Calculated properties

Task: estimate the r2SCAN ΔSCF on r2SCAN+rVV10 geometries result for a surface Ru atom (bonded to H and 12 Ru; 2.1 Å below the adsorbate-free surface's top heavy atom; one of 3 alike) beside adsorbed atomic Cl on H-covered Ru(0001) (θ = 1 ML, fcc sites) (surface concentration Γ = 0.99 nm⁻²).
Answer: core-level Ru 3d5/2 binding energy (from the Fermi level, calibrated to one measured line) 280.07 eV, core-level Ru 3d5/2 binding-energy shift (relative to the substrate's own line) 0.08 eV, initial-state part of the Ru 3d5/2 shift (relative to the substrate's own line) 0.11 eV and final-state (screening) part of the Ru 3d5/2 shift (relative to the substrate's own line) -0.03 eV

Task: estimate the PBEsol ΔSCF on r2SCAN+rVV10 geometries result for a surface Ru atom (bonded to 6 Al and 4 Ru, and to C of the adsorbate; 0.1 Å above the adsorbate-free surface's top heavy atom; one of 2 alike) beside reacted Cr(CO)6 (split into C5CrO5 (on Al and Ru) and CO (on Al and Ru)) on bare RuAl(110) (coverage 1.00 per nm²) (remark: its lab check passed, but had no case like this; its calibration, in a metal, may not carry over; other products may be lower).
Answer: core-level Ru 3d5/2 binding energy (from the Fermi level, calibrated to one measured line) 278.72 eV

Q: What does r2SCAN ΔSCF on r2SCAN+rVV10 geometries give for a Ru atom (bonded to 4 O, and to Rh of the surface) of intact adsorbed RuO4 on bare Rh(111) slab (surface concentration Γ = 1.01 nm⁻²) (remark: its lab check passed, but had no case like this; partly dissociated, with a bond stretched by over 18%; its calibration, in a metal, may not carry over; at best metastable, as a reacted form is lower; less sure for a transition metal in a compound)?
A: The core-level Ru 3d5/2 binding energy (from the Fermi level, calibrated to one measured line) is 281.80 eV.

Task: estimate the PBEsol ΔSCF on r2SCAN+rVV10 geometries result for a Ru atom (bonded to 10 C, and to Al of the surface) of intact adsorbed RuCp2 on bare α-Al2O3(0001) (coverage 0.73 per nm²) (remark: its lab check passed, but had no case like this; its calibration, in a metal, may not carry over; less sure for a transition metal in a compound).
Answer: core-level Ru 3d5/2 binding energy (from the vacuum level of the adsorbate-free surface, calibrated to one measured line) 286.20 eV